First-principles data

At the DFT-r2SCAN level, a (010) slab of Sr5O2(AsO3)(AsO4) (P2_1, #4) (remark: perhaps lowered by a distortion) shows a surface energy of 0.70 J/m².
At the DFT-r2SCAN level, the (11-20) Y6Pt7Zn surface (R-3, #148) shows a surface energy of 1.14 J/m².
According to r²SCAN+rVV10, the (100) Zr2As surface (I4/mmm, #139) has a surface energy of 1.79 J/m².
According to DFT-r2SCAN, the (100) Mg2HgAs2 surface (Ibca, #73) (remark: perhaps lowered by a distortion) has a surface energy of 0.61 J/m².
According to DFT-r2SCAN, the (20-21) NiAs-type PtBi surface has a surface energy of 0.78 J/m².
At the r²SCAN+D4 level, the (114) LaSbSe4 surface (P2_1/m, #11) shows a surface energy of 0.40 J/m².
At the DFT-r2SCAN level, the (110) L12 MnNi3 surface (Pm-3m, #221) shows a surface energy of 2.45 J/m².
According to r²SCAN+rVV10, the (114) ordered ZnSn0.5Si0.5As2 surface (I-42m, #121) (remark: may be polar) has a surface energy of 0.91 J/m².